Simulation summary

Ta₂Si (I4/mcm, No. 140), [100] axis strained uniaxially by -1.6% by PET-MAD-S 1.6 (machine-learned potential) => energy relative to the unstrained structure 3.428 meV per atom, longitudinal stress in uniaxial tension (+) or compression (−) -4.246 GPa
CoSnF₆ (I4/m, No. 87), spins antiparallel between neighbouring (110) planes by PBEsol (remark: doubtful: the cells may differ in a second way, such as a distortion that only some of them made, so their differences needn't come from the stated change) => ρ 4.028 g/cm3
IrPtCuAl₆ (P4mm, No. 99) by MACE-MPA-0 (machine-learned potential) => arithmetic mean of the Voigt and Reuss shear moduli 50.74 GPa, Hill Young's modulus E_H 134.1 GPa, c11 225.8 GPa, c12 45.85 GPa, c13 84.36 GPa, c33 258.6 GPa
FePt3Ni12 (P4/mmm) by MGGAC => net spin moment 0.8 μB per atom